Simulation summary

Task: estimate the r2SCAN+rVV10 result for Tl8TeCl6 (R-3).
Answer: formation enthalpy -0.95 eV/atom

Q: What does DFT (r2SCAN) give for InPO4·H2O (P-1)?
A: The B/G is 1.50, the longitudinal wave speed c_L is 5.48 km/s, the shear-wave speed c_s is 3.25 km/s, the Debye velocity is 3.60 km/s, the Debye temp. is 492 K and the glass limit of κ_lat is 1.4 W/mK.

Task: estimate the DFT (r2SCAN) result for AmZnBa2O6 (Fm-3m).
Answer: magnetic moment per atom 0.00 μB/atom

Q: What does DFT (r2SCAN) give for NaTcO(PO4) (C2/c)?
A: The mean atomic volume is 11.5 Å³/atom.